DFT results

We ran DFT-LDA on a 3-layer stack of WS2 in AbA BcB CaC stacking (sites lettered from the bottom, anions in capitals) (remark: not checked against measurements) and found that its atom-averaged electrostatic potential of layer 2 minus that of layer 1 (counting from the bottom) is -66.6 mV and its atom-averaged electrostatic potential of layer 3 minus that of layer 2 (counting from the bottom) is -90.9 mV.
When a 5-layer stack of MoS2 in AbA CaC BcB AbA BaB stacking (sites lettered from the bottom, anions in capitals) is calculated with DFT-LDA (remark: not checked against measurements), the atom-averaged electrostatic potential of layer 2 minus that of layer 1 (counting from the bottom) is 96.1 mV, the atom-averaged electrostatic potential of layer 3 minus that of layer 2 (counting from the bottom) is 82.8 mV, the atom-averaged electrostatic potential of layer 4 minus that of layer 3 (counting from the bottom) is 80.6 mV and the atom-averaged electrostatic potential of layer 5 minus that of layer 4 (counting from the bottom) is -13.6 mV.
When AbA/CaC/AbA/BaB-stacked 4-layer WSe₂ (sites lettered from the bottom, anions in capitals) is calculated with rev-vdW-DF2 with spin-orbit coupling (remark: not checked against measurements), the atom-averaged electrostatic potential of layer 2 minus that of layer 1 (counting from the bottom) is 59.8 mV, the atom-averaged electrostatic potential of layer 3 minus that of layer 2 (counting from the bottom) is -50.8 mV and the atom-averaged electrostatic potential of layer 4 minus that of layer 3 (counting from the bottom) is -10.6 mV.
When a 5-layer stack of BN in Ab Bc Cb Bc Ab stacking (sites lettered from the bottom, anions in capitals) is calculated with rev-vdW-DF2 (remark: not checked against measurements), the atom-averaged electrostatic potential of layer 2 minus that of layer 1 (counting from the bottom) is 161.0 mV, the atom-averaged electrostatic potential of layer 3 minus that of layer 2 (counting from the bottom) is 5.8 mV, the atom-averaged electrostatic potential of layer 4 minus that of layer 3 (counting from the bottom) is -5.8 mV and the atom-averaged electrostatic potential of layer 5 minus that of layer 4 (counting from the bottom) is -161.0 mV.